DFT results

Mg5Pb5Ag8Li2S20 in No. 82 by r2SCAN -> net magnetic moment 0.00 μB per atom
NiYO3 in No. 14 by r2SCAN+U -> net magnetic moment 0.20 μB per atom
LaTeF in No. 129 by r2SCAN+rVV10 -> net magnetic moment 0.00 μB per atom
NH4C2HO4N6 in P21/c by r2SCAN+rVV10 -> net magnetic moment 0.00 μB per atom
Ga6Ba16O in No. 5 by r2SCAN -> net magnetic moment 0.01 μB per atom
MgSeO3·3H2O in P213 by r2SCAN -> net magnetic moment 0.00 μB per atom
Ru2ScSi2 in No. 139 by r2SCAN -> net magnetic moment 0.00 μB per atom
CaCsAs in No. 129 by r2SCAN -> net magnetic moment 0.00 μB per atom